Q: What does r2SCAN+rVV10 give for an YAg(110) [Pm-3m]/NbRh3(100) [Pm-3m] stack?
A: The W_sep is 3.77 J/m^2, the shortest nearest-neighbor distance across the interface is 2.54 Å and the contact potential difference (CPD) is -1.20 eV.

Q: What does r2SCAN+rVV10 with HSE06 band edges give for Fm-3m Rb2O(111) on Immm Sr2PdO3(001)?
A: The valence band offset of Rb2O with respect to Sr2PdO3 is 0.81 eV and the conduction band offset of Rb2O with respect to Sr2PdO3 is 1.53 eV.